First-principles data

aminated monoclinic HfO2(001) with 3.8 bridging NH2 and 3.8 bridging OH per nm², recoil ejection of Hf(NH2) from the surface, Hf(NH2) with its shared ligands kicked outward normal to the surface, its Hf bonded to 5 surface O atoms and its N atoms making 1 bonds to surface Hf, Hf 2.15 Å under the uppermost atom, 1.06 nm², 0 K by r²SCAN molecular dynamics (remark: not checked against measurements) => estimated outward kinetic energy of the ejected HfO(NH2)(OH) after a recoil of 15.46 eV 1.59 eV, estimated outward kinetic energy of the ejected HfO(NH2)(OH) after a recoil of 17.29 eV 4.00 eV, estimated outward kinetic energy of the ejected HfO(NH2)(OH) after a recoil of 28.81 eV 14.85 eV